First-principles data

compound, symmetry, method, remark, result
TiTa₂VCr₅, "R-3m, rhombohedral", the RPA on formation and cohesion (on r2SCAN's orbitals), from hcp Ti, formation energy by the RPA -0.13 eV per atom
BaCo2SnN2, Cmmm, r2SCAN meta-GGA, -, formation energy -0.1 eV per atom
Zr₂FeSi₂, "P4/mbm, tetragonal", r2SCAN meta-GGA, -, density 5.93 g/cm³; energy above competing phases 65 meV/atom; cohesive energy 5.83 eV/atom; states at Fermi level 0.33 per eV per atom
LaAl₃Te₆, "C2/c, monoclinic", r2SCAN+rVV10, -, volume 33 Å³ per atom